First-principles data

## germanium phosphide (GeP) (space group C2/m)
DFT-LDA results
hole effective mass mh* harmonically averaged over directions: 0.168 m_0

## TiNbO4 (space group I-4m2), (100) slab, 3.9 Å thick film
PET-OMat-S (machine-learned potential) results
surface energy γ: 0.5 J m⁻²

## rubidium aluminate (RbAlO2) (space group Pna21), (010) slab, 11.9 Å thick film
HSE06@PBE results
ionization energy: 5.8 eV

## Sn2S3Se (space group R-3m), Bi substituting for Se, 1 in 4
GGA-PBEsol results
theoretical energy separation between the highest filled and lowest empty states: 0.000 eV

## IrPdSi2 (space group Pmm2)
GGA-PBE results
near-Fermi-level density of states (DOS, window half-width ≈ 0.4 eV): 0.308 states/eV per atom

## Mg2CdZn3O6 (space group P3m1), In substituting for Cd, 1 in 4
GGA-PBE results
unit-cell edge length a: 3.105 Å
unit-cell edge length c: 15.27 Å
average distance from the dopant site to its 6 nearest neighbors: 2.284 Å
ΔV_atom/V_atom: 0.717 %

## ordered Ge1.5Si1.5N4 (space group R3), carbon atom occupying a nitrogen lattice site (C_N) (next to 3 Si), substituted fraction x = 1/16
GGA-PBE results
theoretical largest gap near EF: 1.430 eV
theoretical energy separation between the highest filled and lowest empty states: 0.850 eV

## potassium tetrafluoroaluminate (KAlF4) (space group I-4m2), (100) slab, 18.3 Å thick film
r²SCAN+rVV10 results
ionization energy: 9.4 eV

## MgZr3 (space group Pm-3m), (111) slab, 5.1 Å thick film
GGA-PBEsol results
vacuum work function: 4.0 eV

## marcasite-type nickel diantimonide, (010) slab, 9.4 Å thick film
DFT-LDA results
remark: doubtful: it includes the strain energy of another functional's geometry
surface energy γ: 1.0 J m⁻²

## Ru2N (space group R-3m), (11-20) surface, 4.1 Å film
WC results
remark: doubtful: it includes the strain energy of another functional's geometry
surface energy γ: 2.2 J m⁻²

## LaMg4Si3 (space group P4/mmm), neutral H interstitial, 32-atom cell
PBE+D3(BJ) results
near-Fermi-level density of states (DOS, window half-width ≈ 0.4 eV): 0.236 states/eV per atom

## ω-titanium, (10-10) slab, 9.0 Å thick film
r²SCAN results
vacuum work function: 3.6 eV
expt.: Ti (phase not stated): work function = 4.53 eV (thermionic)

## LiBeIrCu (space group F-43m), (110) surface, 9.8 Å film
LDA (VWN) results
near-Fermi-level density of states (DOS, window half-width ≈ 0.2 eV): 0.337 states/eV per atom

## FeNiB2 (space group Pmn21), (010) slab, 5.1 Å thick film
DFT-LDA results
vacuum work function: 4.9 eV

## Au3CuIn2 (space group P4mm), (110) slab, 5.0 Å thick film
r²SCAN+D4 results
vacuum work function: 4.5 eV

## rock-salt HfN (space group Fm-3m), (110) surface, 19.3 Å film
GGA-PBE results
vacuum work function: 3.7 eV
expt.: HfN (Fm-3m): work function = 3.7 eV

## cadmium sulfide (CdS) (space group P63/mmc), (11-20) slab, 3.8 Å thick film
vdW-DF-cx results
ionization energy: 6.4 eV
expt.: CdS (P63mc): ionisation energy = 7.21 eV

## TiAl4 (space group R-3m), (11-20) surface, 8.8 Å film
r²SCAN results
surface energy γ: 1.3 J m⁻²

## Al4P3As (space group Cm), (010) surface, 5.9 Å film
PBE+D3(BJ) results
remark: doubtful: it includes the strain energy of another functional's geometry
surface energy γ: 1.1 J m⁻²

## ReSTe (space group I-4m2), neutral S-on-Te antisite, 24-atom cell, from the pure elements
GGA-PBEsol results
defect formation energy: 0.0 eV

## CuAg3I4 (space group P-43m)
GGA-PBEsol results
volume per atom: 32 Å³ per atom

## Mg3SeO6 (space group R-3)
MACE-MPA-0 (machine-learned potential) results
shear modulus (VRH average): 75.05 GPa
E_VRH: 189.5 GPa
elastic stiffness constant C11: 244.4 GPa
elastic stiffness constant C12: 83.49 GPa
elastic stiffness constant C13: 80.54 GPa
elastic stiffness constant C33: 221.5 GPa

## iron(III) tantalate (FeTaO4) (space group P21/c), neutral tantalum vacancy (V_Ta), supercell size: 36 atoms
GGA-PBE results
theoretical energy separation between the highest filled and lowest empty states: 0.000 eV

## Sr2Si (space group Pnma), (010) surface, 5.1 Å film
GGA-PBEsol results
vacuum work function: 2.2 eV

## HgCdZn2S4 (space group P3m1), Al substituting for Zn (site 2 of 2), 1 in 8
r²SCAN results
substitution energy E_sub: 0.5 eV

## MgZr2TiBi2 (space group Immm)
GGA-PBE results
unit-cell edge length a: 4.170 Å
length of lattice vector b: 4.446 Å
unit-cell edge length c: 14.92 Å
ρ_calc: 8.073 g/cm^3
average distance from each atom to its closest neighbor: 2.992 Å
minimum nearest-neighbour distance: 2.968 Å

## Si (space group P-1), C substituting for Si (site 4 of 4), 1 in 32
GGA-PBEsol results
theoretical largest gap near EF: 0.233 eV
theoretical energy separation between the highest filled and lowest empty states: 0.233 eV
expt.: undoped Si (diamond, Fd-3m): band gap = 1.14 eV

## L10 PdAu
GGA-PBEsol results
mean Fermi speed: 5.040 10⁵ m/s

## Al2InGaTeSe3 (space group Cm), sheet, 1 layer
PBE+D3(BJ) results
energy of cleavage: 0.3 J m⁻²

## ordered GaAs0.75P0.25 (space group P-43m)
GGA-PBEsol results
volume per atom: 22 Å³ per atom

## Co2ZrSi2 (space group I4/mmm), (100) slab, 7.4 Å thick film
PW91 results
vacuum work function: 4.5 eV